Simulation summary

Compound & Space group & Case & Theory & Electron affinity [eV] & experiment \\
\hline
wurtzite ZnTe & - & (10$\bar{1}$0) surface, 3.7 Å thin film & PBE+D3(BJ) & 3.10 & ZnTe (F-43m): electron affinity 3.5 eV (300 K) \\
CdGeBr$_6$ & R3 & 2D sheet, 2 monolayers & PBE+D3(BJ) & 5.51 & - \\